{"compound": "ScGe2SbTe5", "space_group": "P3m1", "system": "neutral H in an interstitial position, 36-atom cell", "method": "rev-vdW-DF2", "displacement d_max of the most displaced host atom [Å]": 0.124}
{"compound": "ZrHf3O8", "space_group": "Amm2", "system": "neutral vacancy on the O sublattice (site 6 of 6), 24-atom cell", "method": "PBE", "displacement d_max of the most displaced host atom [Å]": 0.087}
{"compound": "SnAl4O8", "space_group": "C2/m", "system": "neutral vacancy on the O sublattice (next to 1 Al), 26-atom cell", "method": "PBEsol", "displacement d_max of the most displaced host atom [Å]": 0.102}
{"compound": "HfZr3SSe7", "space_group": "P3m1", "system": "neutral Se interstitial, 36-atom cell", "method": "PBE+D3(BJ)", "displacement d_max of the most displaced host atom [Å]": 1.143}
{"compound": "Al5GaN6", "space_group": "Cm", "system": "neutral Ga self-interstitial, 36-atom cell", "method": "PBE", "displacement d_max of the most displaced host atom [Å]": 0.815}
{"compound": "MoWS4", "space_group": "P-3m1", "system": "neutral W self-interstitial, 36-atom cell", "method": "rVV10", "displacement d_max of the most displaced host atom [Å]": 0.325}
{"compound": "Si2SnGe", "space_group": "Pmm2", "system": "neutral H in an interstitial position, 24-atom cell", "method": "r2SCAN", "displacement d_max of the most displaced host atom [Å]": 0.528}
{"compound": "NaYS2", "space_group": "R-3m", "system": "neutral Cu interstitial, 28-atom cell", "method": "r2SCAN", "displacement d_max of the most displaced host atom [Å]": 0.336}
{"compound": "LiSiNO", "space_group": "Pca21", "system": "neutral Li interstitial, 32-atom cell", "method": "PBE", "displacement d_max of the most displaced host atom [Å]": 0.983}
{"compound": "In5GaN6", "space_group": "P3m1", "system": "neutral In self-interstitial, 36-atom cell", "method": "PBE", "displacement d_max of the most displaced host atom [Å]": 1.490}
{"compound": "Hf4Al2CN", "space_group": "P-3m1", "system": "neutral B interstitial, 32-atom cell", "method": "PBE", "displacement d_max of the most displaced host atom [Å]": 0.274}
{"compound": "Zr3HfCN3", "space_group": "R3m", "system": "neutral C self-interstitial, 32-atom cell", "method": "r2SCAN", "displacement d_max of the most displaced host atom [Å]": 0.350}
{"compound": "InScO3", "space_group": "P63/mmc", "system": "neutral Sc self-interstitial, 30-atom cell", "method": "PBEsol", "displacement d_max of the most displaced host atom [Å]": 0.987}
{"compound": "Mg2GeO4", "space_group": "Imma", "system": "neutral O vacancy (site 4 of 4), 28-atom cell", "method": "PBEsol", "displacement d_max of the most displaced host atom [Å]": 0.166}
{"compound": "HgY", "space_group": "Pm-3m", "system": "neutral O in an interstitial position, 32-atom cell", "method": "r2SCAN", "displacement d_max of the most displaced host atom [Å]": 0.635}
{"compound": "phoenicochroite (Pb2CrO5)", "system": "neutral Pb self-interstitial, 32-atom cell", "method": "PBE", "displacement d_max of the most displaced host atom [Å]": 0.656}
{"compound": "monoclinic ZrO2", "system": "neutral O self-interstitial, 24-atom cell", "method": "PBEsol", "displacement d_max of the most displaced host atom [Å]": 0.685}
{"compound": "MgO", "space_group": "Fm-3m", "system": "neutral H interstitial, 54-atom cell", "method": "PBEsol", "displacement d_max of the most displaced host atom [Å]": 0.102}
{"compound": "zincblende GaP", "system": "neutral P self-interstitial, 32-atom cell", "method": "r2SCAN", "displacement d_max of the most displaced host atom [Å]": 0.739}
{"compound": "rutile SnO2", "space_group": "P42/mnm", "system": "neutral H in an interstitial position, under +3% of biaxial strain in the (001) plane, 24-atom cell", "method": "LDA", "displacement d_max of the most displaced host atom [Å]": 0.357}
{"compound": "Li3PS2Se2", "space_group": "P-421m", "system": "neutral Li-on-Se antisite defect, 32-atom cell", "method": "PBE", "displacement d_max of the most displaced host atom [Å]": 0.590}
{"compound": "Al3N2P", "space_group": "P3m1", "system": "neutral H in an interstitial position, 24-atom cell", "method": "PBE", "displacement d_max of the most displaced host atom [Å]": 0.174}
{"compound": "NiBe3", "space_group": "I4/mmm", "system": "neutral H in an interstitial position, 36-atom cell", "method": "PBEsol", "displacement d_max of the most displaced host atom [Å]": 0.073}
{"compound": "Ge3Si3N8", "space_group": "P-6", "system": "neutral Ge interstitial, 28-atom cell", "method": "PBEsol", "displacement d_max of the most displaced host atom [Å]": 0.079}